Computed values

Crystal; Space group; Functional; ΔHf [eV per atom]
Y3Ni2Au; No. 123; PET-OMat-S (machine-learned potential); -0.55